{"formula": "freestanding ZrO2 membrane with (001) faces and 6 cation layers, derived from the polar oIII polymorph (Pca2_1)", "case": "c polar, 53 Å² 1×2 cell, 2 × (OH⁻ on the P+ surface, H⁺ on the P− surface), 1 Ba replacing Zr in the outermost cation layer at P+, 1 oxygen vacancy per cell", "xc": "LDA on r²SCAN+rVV10 geometries", "remark": "not checked against measurements; includes a lasting rearrangement of the host", "solution energy (taking up rock-salt BaO and giving off monoclinic ZrO2) [eV per Ba]": -1.826}